DFT results

Calculations on Zr₇P₄O₈ (space group P1̄) with r²SCAN yield a volume per atom of 16 A^3/atom.
With PET-OMat-S (machine-learned potential), we obtain for ordered Cd₀.₂₅Zn₀.₇₅O (space group Cm) (biaxially strained by +1.2% in the (001) plane) a volume per atom of 14 A^3/atom.